At the r2SCAN+rVV10 level, C13H19BO3 (space group P-1) shows an electron occupation of the 2p subshell per carbon atom of 2.9, a centroid of the occupied C 2p PDOS (E_VBM = 0) of -4.34 eV, an electron occupation of the 1s subshell per hydrogen atom of 0.7, a centroid of the occupied H 1s PDOS (E_VBM = 0) of -4.87 eV, an electron occupation of the 2p subshell per boron atom of 1.3 and a centroid of the occupied B 2p PDOS (E_VBM = 0) of -4.52 eV.

According to r2SCAN+rVV10, Ho4RuBr5 (space group P42/nnm) has an electron occupation of the 5d subshell per holmium atom of 1.8, a centroid of the occupied Ho 5d PDOS (E_VBM = 0) of -2.87 eV, an electron occupation of the 4d subshell per ruthenium atom of 7.3, a centroid of the occupied Ru 4d PDOS (E_VBM = 0) of -2.18 eV, an electron occupation of the 4p subshell per bromine atom of 5.3 and a centroid of the occupied Br 4p PDOS (E_VBM = 0) of -5.61 eV.

According to r2SCAN, SrGaAtO6 (space group P-31c) has an electron occupation of the 4s subshell per gallium atom of 0.5, a centroid of the occupied Ga 4s PDOS (E_VBM = 0) of -5.06 eV, an electron occupation of the 4p subshell per gallium atom of 0.7, a centroid of the occupied Ga 4p PDOS (E_VBM = 0) of -3.09 eV, an electron occupation of the 6p subshell per astatine atom of 1.5 and a centroid of the occupied At 6p PDOS (E_VBM = 0) of -4.93 eV.

According to r2SCAN+rVV10, Tl3BiPu2Te6 (space group C2/m) has an electron occupation of the 6s subshell per thallium atom of 1.9, a centroid of the occupied Tl 6s PDOS (E_VBM = 0) of -4.84 eV, an electron occupation of the 6p subshell per thallium atom of 1.1, an electron occupation of the 6s subshell per bismuth atom of 2.0, a centroid of the occupied Bi 6s PDOS (E_VBM = 0) of -10.85 eV and an electron occupation of the 6p subshell per bismuth atom of 2.5.

At the r2SCAN+rVV10 level, C13H12Cl2O5 (space group P2_1) shows an electron occupation of the 3p subshell per chlorine atom of 5.1 and a centroid of the occupied Cl 3p PDOS (E_VBM = 0) of -3.04 eV.

According to r2SCAN, Mg2ZrRh3 (space group P4/mmm) has an electron occupation of the 4d subshell per zirconium atom of 2.9, an occupied Zr 4d band center relative to the Fermi level of -3.06 eV, an electron occupation of the 4d subshell per rhodium atom of 8.6 and an occupied Rh 4d band center relative to the Fermi level of -2.38 eV.

According to r2SCAN+rVV10, TlGeAsO4 (space group P2_1/m) has an electron occupation of the 4p subshell per germanium atom of 1.0, a centroid of the occupied Ge 4p PDOS (E_VBM = 0) of -4.68 eV, an electron occupation of the 4s subshell per arsenic atom of 1.3, a centroid of the occupied As 4s PDOS (E_VBM = 0) of -7.32 eV, an electron occupation of the 4p subshell per arsenic atom of 1.7 and a centroid of the occupied As 4p PDOS (E_VBM = 0) of -4.27 eV.

According to r2SCAN+rVV10, C5H7N3S (space group P2_1/c) has an electron occupation of the 2p subshell per carbon atom of 2.7, a centroid of the occupied C 2p PDOS (E_VBM = 0) of -5.06 eV, an electron occupation of the 1s subshell per hydrogen atom of 0.7, a centroid of the occupied H 1s PDOS (E_VBM = 0) of -5.47 eV, an electron occupation of the 2p subshell per nitrogen atom of 3.7 and a centroid of the occupied N 2p PDOS (E_VBM = 0) of -3.86 eV.

At the r2SCAN level, ScIrZnGa (space group F-43m) shows an electron occupation of the 3d subshell per scandium atom of 2.2, an occupied Sc 3d band center relative to the Fermi level of -2.48 eV, an electron occupation of the 5d subshell per iridium atom of 8.2, an occupied Ir 5d band center relative to the Fermi level of -2.64 eV, an electron occupation of the 3d subshell per zinc atom of 9.9 and an occupied Zn 3d band center relative to the Fermi level of -7.46 eV.

According to r2SCAN+rVV10, C11H11FN2O (space group P2_1) has an electron occupation of the 2p subshell per carbon atom of 2.8, a centroid of the occupied C 2p PDOS (E_VBM = 0) of -4.85 eV, an electron occupation of the 1s subshell per hydrogen atom of 0.7, a centroid of the occupied H 1s PDOS (E_VBM = 0) of -5.96 eV, an electron occupation of the 2p subshell per oxygen atom of 4.8 and a centroid of the occupied O 2p PDOS (E_VBM = 0) of -3.37 eV.

According to r2SCAN+rVV10, C6H17Ag2N3O5S2 (space group P2_1) has an electron occupation of the 2p subshell per nitrogen atom of 4.1, a centroid of the occupied N 2p PDOS (E_VBM = 0) of -7.74 eV, an electron occupation of the 1s subshell per hydrogen atom of 0.5, a centroid of the occupied H 1s PDOS (E_VBM = 0) of -7.65 eV, an electron occupation of the 3p subshell per sulfur atom of 4.5 and a centroid of the occupied S 3p PDOS (E_VBM = 0) of -2.91 eV.

According to r2SCAN, La6Au2CO (space group P21/c) has an electron occupation of the 2p subshell per carbon atom of 3.1, an occupied C 2p band center relative to the Fermi level of -1.81 eV, an electron occupation of the 2p subshell per oxygen atom of 4.8 and an occupied O 2p band center relative to the Fermi level of -4.81 eV.

According to r2SCAN, melilite-type Gd2Be2GeO7 has an electron occupation of the 5d subshell per gadolinium atom of 1.1, a centroid of the occupied Gd 5d PDOS (E_VBM = 0) of -2.24 eV, an electron occupation of the 4f subshell per gadolinium atom of 7.1, a centroid of the occupied Gd 4f PDOS (E_VBM = 0) of -2.08 eV, an electron occupation of the 4s subshell per germanium atom of 0.5 and a centroid of the occupied Ge 4s PDOS (E_VBM = 0) of -7.16 eV.

At the r2SCAN level, Cd4Te3O11(TeO3) (space group P-1) shows an electron occupation of the 2p subshell per oxygen atom of 5.1 and a centroid of the occupied O 2p PDOS (E_VBM = 0) of -2.54 eV.

At the r2SCAN level, GdTi6Sn4 (space group R-3m) shows an electron occupation of the 5d subshell per gadolinium atom of 2.4, an occupied Gd 5d band center relative to the Fermi level of -2.13 eV, an electron occupation of the 4f subshell per gadolinium atom of 7.0, an occupied Gd 4f band center relative to the Fermi level of -5.30 eV, an electron occupation of the 3d subshell per titanium atom of 2.9 and an occupied Ti 3d band center relative to the Fermi level of -1.46 eV.

According to r2SCAN, YCuSnSeS2 (space group Cmcm) has an electron occupation of the 4p subshell per selenium atom of 4.7, a centroid of the occupied Se 4p PDOS (E_VBM = 0) of -2.94 eV, an electron occupation of the 3p subshell per sulfur atom of 4.7 and a centroid of the occupied S 3p PDOS (E_VBM = 0) of -3.05 eV.